Calculated properties

crystal	space group	system	theory	remark	result
a single Ru adatom on W(110) with Ru in a quarter of its top layer	-	-	GGA-PBEsol	the same calculation in r2SCAN+rVV10 missed its lab check on metal adatoms; the added element's arrangement is assumed	E_ads (vs. isolated atom, negative = bound) -7.465 eV
low-density amorphous InGaZnO4 (5.24 g/cm³)	-	O atom (bonded to 3 In and 1 Ga; 3.23 Å from the defect) at an O vacancy holding one H (charge -1; as H on metal; the missing O was bonded to 2 Ga and 1 Zn; nearest metals Zn at 1.5 Å, Ga at 1.7 Å, Ga at 2.1 Å, In at 3.3 Å and In at 3.8 Å)	HSE06 on r2SCAN geometries	such values missed their lab check; a learned potential made the glass; metals trap two of the electrons, and in HSE06 such forms are almost never as stable as charge +1	¹⁷O quadrupolar coupling constant C_Q 2.21 MHz
CHCHO(a) → HCO(a) + CH(a) on the platinum (111) surface	-	-	r2SCAN+rVV10//rev-vdW-DF2	not checked against measurements	energy change of the surface reaction, each species adsorbed on its own -0.57 eV
dual cation-doped m-ZrO2 (P21/c) with Y on 12.5% and Ce on 6.25% of cation sites and charge-compensating vacancies on 3.12% of O sites	-	zero stress, one Zr26Y4Ce2O62 special quasirandom structure (SQS)	r2SCAN+rVV10	-	mean atomic charge of Y from Bader analysis 2.25 e; mean atomic charge of Zr from Bader analysis 2.67 e; mean atomic charge of Ce from Bader analysis 2.40 e; mean atomic charge of O from Bader analysis -1.34 e
amorphous multicomponent oxide with In, Ga and Zn cations in a mole ratio of 1:3:2	-	H atom (neighbours Ga at 1.56 Å (which has 3 O), Zn at 1.92 Å (3 O); nearest O at 2.51 and 2.71 Å) at an O vacancy holding two H (charge +1; as two H on metals; the missing O was bonded to 1 In, 1 Ga and 2 Zn; nearest metals Ga at 1.7 Å, Zn at 1.9 Å, Zn at 2.3 Å, In at 2.8 Å and Zn at 3.5 Å)	LAK on r2SCAN geometries	a learned potential made the glass; this form is never the stable one in HSE06	A_iso(¹H) 51.8 MHz; smallest-magnitude principal value of the ¹H hyperfine tensor 47.9 MHz; middle eigenvalue of the ¹H hyperfine matrix (ordered by magnitude) 50.1 MHz; A_max(¹H) (hyperfine principal value of largest magnitude) 57.4 MHz
amorphous multicomponent oxide with In, Ga and Zn cations in a mole ratio of 2:3:1	-	O atom (bonded to 2 In and 2 Ga; 3.76 Å from the defect) at interstitial H (charge -1; as H on metal; nearest metals In at 1.8 Å, In at 2.1 Å, Ga at 2.9 Å, In at 3.0 Å and Ga at 3.4 Å)	HSE06 on r2SCAN geometries	such values missed their lab check; a learned potential made the glass; usually not the lowest form at this charge	¹⁷O quadrupolar coupling constant C_Q -1.75 MHz
SiH2 adsorbed on the α-quartz SiO2 (0001) surface (9.7 geminal silanols nm⁻²)	-	associative (non-dissociative) adsorption at 0.70 nm⁻²	r2SCAN+rVV10	this method missed its lab check	E_ads (negative for stable adsorption) -1.20 eV
α-AlF3(01-12) with a single AlF3 ad-unit	-	reaction AlBr2* + F* + HBr(g) → AlBr3* + HF(g) at the added Al atom (originally bonded to 5 F), cell area 1.92 nm²	rev-vdW-DF2//r2SCAN+rVV10	not checked against measurements; a state may be metastable	reaction energy of ligand uptake 0.49 eV
m-hafnium(IV) oxide	-	carbon–hydrogen defect pair (C(O)–H(i)), O sublattice position coordinated by 3 Hf atoms, mean separation 2.08 Å, total spin magnetization 0 μB (charge state +3), 1 μB (charge state +2), metastable state of the +2 defect	r²SCAN	it has rearranged away from the named sites; one charge is never the lowest (negative U); the host also self-traps holes; such barriers missed their lab check, and real ones can be far lower	hole capture barrier E_b (classical, CCD, initial charge state q = +2) 1.70 eV
Hf	P63/mmc	N migration by the interstitial mechanism, in the fastest direction, nearly isotropic, under 1 bar of N2, as if the solution stayed dilute and no compound formed	r2SCAN+rVV10 + harmonic transition-state theory on rescaled r2SCAN geometries and vibrations	the same calculation in r2SCAN missed its lab check on diffusivities; beyond the dilute limit, so only a formal value	log10 P (permeability in atoms/m/s, T = 100 °C) 39.7; log10 P (permeability in atoms/m/s, T = 400 °C) 30.1; log10 P (permeability in atoms/m/s, T = 800 °C) 25.7
Si(100)-(2×1):H with one H per dimer atom	-	reaction HfI4 → HfI3* + I* (opening one of the surface's Si-Si bonds), supercell area of 1.18 nm²	optB88-vdW//r2SCAN+rVV10	not checked against measurements	energy of the adsorbed products relative to the separated reactants 1.53 eV
cubic elemental rhodium	Fm-3m	interstitial boron atom, p(B2H6) = p(H2) = 1 bar, assuming no compound formation	RPBE on rescaled r2SCAN geometries	the same calculation in r2SCAN missed its lab check on heats of solution; beyond the dilute limit, so only a formal value	common logarithm of the equilibrium B-to-host atom ratio in solid solution at 100 °C 10.3; common logarithm of the equilibrium B-to-host atom ratio in solid solution at 400 °C 8.0; common logarithm of the equilibrium B-to-host atom ratio in solid solution at 800 °C 7.0
the aqueous cleavage of the Si-C bond of Si(CH2SiH3)(OH)2-CH2SiH3 (a cluster model of SiC or SiCO) by HF2⁻	-	3 further explicit waters, etchant at 1 mol/L, associative path	PBE0-D3(BJ)/SMD//B3LYP-D4	this method missed its lab check; the change with temperature is unreliable	common logarithm of the transition-state theory (TST) rate per bond per second in 1 molar etchant at 80 °C -10.7
cubic ruthenium monoaluminide	Pm-3m	free-standing [111] nanowire (d = 0.81 nm), modeled as a periodic Al10Ru10 cell of 20 atoms	RPBE on rescaled r2SCAN geometries	functionals differ widely on its moments	max. site magnetic moment 0.27 Bohr magnetons; min. on-site moment μ_min (negative if antiparallel to μ_max) -0.27 Bohr magnetons; net magnetic moment per 20-atom cell (sum of atomic moments) 0.01 Bohr magnetons
Al(NMe2)3 adsorbed on fluorinated α-Al2O3(0001), with 15.3 bridging F per nm²	-	coverage 0.73 per nm², intact	r2SCAN+rVV10	-	closest nonbonded contact between adsorbate H and surface F 2.51 angstrom; largest C-H bond length change upon adsorption 0.011 angstrom
amorphous In-Ga-Zn oxide (In:Ga:Zn = 4:1:1)	-	Ga atom (with a share of the trapped electrons; neighbours O at 1.85, 1.87 and 1.90 Å; nearest metal In at 2.79 Å; 1.66 Å from the defect) at an O vacancy holding one H (charge -1; as H on metal; the missing O was bonded to 4 In; nearest metals Ga at 1.7 Å, In at 1.7 Å, In at 1.8 Å, In at 3.2 Å and Zn at 3.6 Å)	r²SCAN	a learned potential made the glass; it may ionize in a larger cell; metals trap two of the electrons, and in HSE06 such forms are almost never as stable as charge +1	increase in s-electron count within the atomic sphere relative to the same atom without the defect 0.08